Calculated properties

bare Pt(111), one impact of a neutral 6.8 eV Xe atom, incident at 30° from the normal, on a line that passes 0.39 Å from Pt at the top and 0.99 Å from Pt 2.3 Å below the top, slab at 0 K, at the moment of the greatest force on the projectile / PBEsol on r2SCAN geometries (remark: not checked against measurements; one trajectory, not a mean) / E_pot − E_pot(slab at rest, projectile at ∞): 3.73 eV
rearranged form of amorphous SiO2 with F, one impact of a neutral 25 eV Ar atom, incident along the normal, aimed at a point 0.1 Å from the middle of the widest gap between the top atoms, on a line that passes 1.84 Å from F 0.5 Å below the top and 1.56 Å from O 1.2 Å below the top, slab at 0 K, at the moment of the greatest force on the projectile / RPBE on r2SCAN geometries (remark: not checked against measurements; one trajectory, not a mean; a learned potential made the glass) / E_pot − E_pot(slab at rest, projectile at ∞): 12.96 eV
clean W(100), one impact of a neutral 8 eV He atom, incident along the normal, on a line that passes 0.70 Å from W at the top and 1.64 Å from W 1.5 Å below the top, slab at 0 K, at the moment of the greatest force on the projectile / RPBE on r2SCAN geometries (remark: not checked against measurements; one trajectory, not a mean) / E_pot − E_pot(slab at rest, projectile at ∞): 6.29 eV
bare Mo(110), one impact of a neutral 25 eV Ar atom, incident along the normal, on a line that passes 1.56 Å from Mo at the top and 1.68 Å from Mo at the top, slab at 0 K, at the moment of the greatest force on the projectile / r2SCAN+rVV10 on r2SCAN geometries (remark: not checked against measurements; one trajectory, not a mean) / E_pot − E_pot(slab at rest, projectile at ∞): 13.90 eV
graphite(0001), one impact of a neutral 36 eV Ar atom, incident along the normal, on a line that passes 0.08 Å from C at the top and 1.36 Å from C at the top, slab at 0 K, at the moment of the greatest force on the projectile / r²SCAN (remark: not checked against measurements; one trajectory, not a mean) / E_pot − E_pot(slab at rest, projectile at ∞): 18.35 eV
pristine monoclinic HfO2(-111), one impact of a neutral 50 eV Ar atom, incident along the normal, on a line that passes 0.83 Å from O 1.0 Å below the top and 1.46 Å from Hf 1.5 Å below the top, slab at 0 K, at the moment of the greatest force on the projectile / r2SCAN+rVV10 on r2SCAN geometries (remark: not checked against measurements; one trajectory, not a mean) / E_pot − E_pot(slab at rest, projectile at ∞): 22.34 eV
bare Cu(111), one impact of a neutral 15 eV Ar atom, incident along the normal, on a line that passes 0.71 Å from Cu at the top and 1.90 Å from Cu at the top, slab at 0 K, at the moment of the greatest force on the projectile / r²SCAN (remark: not checked against measurements; one trajectory, not a mean) / E_pot − E_pot(slab at rest, projectile at ∞): 8.93 eV
clean Ru(0001), one impact of a neutral 25 eV Ar atom, perpendicular incidence, nominal impact point 0.1 Å from the topmost Ru, incidence axis 0.10 Å from Ru in the top layer and 1.48 Å from Ru 2.0 Å below that layer, Ts = 0 K, evaluated at the projectile's force maximum / PBEsol on r2SCAN geometries (remark: not checked against measurements; one trajectory, not a mean) / E_pot − E_pot(slab at rest, projectile at ∞): 18.06 eV